DFT results

Te-I, (10-11) surface, slab thickness = 11.6 Å by PBEsol => work function 5.20 eV; vs lab value: Te (P3121): work function 4.73 eV (approximate, photoelectric threshold)
WTe2, neutral W vacancy defect (Vac_W) in a sheet, cell size N_atoms = 36 by PBEsol => work function 4.29 eV
orthorhombic NbPt2Al3 (space group Pmc21), (110) surface, slab thickness = 7.4 Å by PBE => work function 4.52 eV
trigonal In2AlP3 (space group P-3m1), (10-10) surface, slab thickness = 13.2 Å by PBE => work function 4.50 eV
TiSi (space group Cmmm), (010) surface, 12.5 Å film by r2SCAN => work function 3.56 eV
RuRhCo2 (space group P4/mmm), (110) surface, 7.4 Å film by optB88-vdW => work function 4.78 eV
Cr2Tl (space group I4/mmm), (100) surface, 4.5 Å film by r2SCAN (remark: doubtful) => work function 4.28 eV
MnP-type NiSi, (001) surface, slab thickness = 11.2 Å by PBEsol => work function 4.53 eV; vs lab value: NiSi (Pnma): work function 4.7 eV